Task: estimate the hybrid DFT (HSE06) result for monoclinic Pb<sub>5</sub>MgSSe<sub>5</sub> in P2/m (biaxially strained by +3% in the (001) plane).
Answer: longest S–X distance (X = first-shell neighbor) 3.062 Å and strain along the (001) plane normal -2.839 %

Task: estimate the r2SCAN+D3(BJ) result for monoclinic aluminum sulfide in C2/m (biaxially strained by -1% in the (001) plane).
Answer: longest S–X distance (X = first-shell neighbor) 2.295 Å and strain along the (001) plane normal 0.527 %

Task: estimate the r2SCAN+D3(BJ) result for monoclinic Mo<sub>3</sub>S<sub>3</sub>Se<sub>2</sub>Te in Cm (biaxially strained by -1.5% in the (001) plane).
Answer: longest S–X distance (X = first-shell neighbor) 2.406 Å and strain along the (001) plane normal 0.914 %

Task: estimate the DFT (r2SCAN) result for Cd3Hg2S4Te in Imm2.
Answer: longest S–X distance (X = first-shell neighbor) 2.593 Å